DFT results

compound & method & remark & phonon heat capacity C$_{v}$(100 K) in the harmonic approximation [kJ/(kg K)] & phonon heat capacity C$_{v}$(150 K) in the harmonic approximation [kJ/(kg K)] & phonon heat capacity C$_{v}$(200 K) in the harmonic approximation [kJ/(kg K)] & phonon heat capacity C$_{v}$(250 K) in the harmonic approximation [kJ/(kg K)] & phonon heat capacity C$_{v}$(300 K) in the harmonic approximation [kJ/(kg K)] & phonon heat capacity C$_{v}$(400 K) in the harmonic approximation [kJ/(kg K)] \\
\hline
a-HfO$_{2}$-TiO$_{2}$-Ta$_{2}$O$_{5}$ (molar ratio 64.5:26.2:9.3) & r2SCAN+rVV10 & a learned potential made the glass & 0.128 & 0.194 & 0.247 & 0.287 & 0.316 & 0.355 \\
a-Ta$_{2}$O$_{5}$-Nb$_{2}$O$_{5}$ (44 mol% Nb$_{2}$O$_{5}$, balance Ta$_{2}$O$_{5}$) & r2SCAN+rVV10 & a learned potential made the glass & 0.153 & 0.225 & 0.281 & 0.323 & 0.355 & 0.397 \\